## hexagonal Ga2S3
DFT-r2SCAN results
remark: signs depend on the cell's orientation
e14 component of the piezoelectric stress tensor: 0.05 C m⁻²
e15 component of the piezoelectric stress tensor: 0.09 C m⁻²
e31 component of the piezoelectric stress tensor: -0.14 C m⁻²
e33 component of the piezoelectric stress tensor: 0.07 C m⁻²